DFT results

free-standing (100) slab of polar orthorhombic (Pca21) Hf0.5Zr0.5O2 with 6 cation layers, polar axis c, Hf and Zr in alternate planes, 1×2 cell, bare, doped with 1 Ce for Hf per 51 Å² cell, dopants in the outermost cation layer at the face with the lower vacuum level before doping
functional: PBEsol on r2SCAN+rVV10 geometries
remark: not checked against measurements; the doped film is only metastable; includes a lasting rearrangement of the host
doping energy per Ce atom, fluorite CeO2 source and m-HfO2 sink: -0.360 eV per Ce
doping-induced change in the work function difference between faces (initially higher vacuum-level face minus initially lower): 0.35 eV